Compound, Space group, Method, Density of states N(E) averaged over approximately EF ± 0.4 eV [states/eV per atom]
YGe2, Fddd, LDA, 0.359